DFT results

Formula; System; Method; Remark; Computed Ē(second-lowest majority-spin Mn d gap level) − E_VBM [eV]; Computed bottom of the second-lowest majority-spin Mn d level in the gap (above the valence band edge) [eV]; Computed top of the second-lowest majority-spin Mn d level in the gap (above the valence band edge) [eV]; Filling of the second majority-spin Mn d level in the gap, counted from the bottom [%]; Share on Mn of the second-lowest majority-spin Mn d level in the gap [%]
Ia-3 In2O3 with 9.5×10²⁰ Mn atoms/cm³ occupying 3.12% of the In positions; ordered array of neutral impurities, 6 nearest-neighbor O, pure host's r2SCAN lattice, local symmetry 2, spin-orbit coupling neglected; LAK on r2SCAN geometries; "not checked against measurements; another form is close in energy, and other methods may prefer it"; 1.04; 1.02; 1.05; 100; 50